- Si-terminated NbSi$_2$(10$\bar{1}$2) with one Nb atom 3.3 Å below the surface replaced by Ti: rev-vdW-DF2 distance from the titanium atom to its nearest niobium neighbor 3.21 Å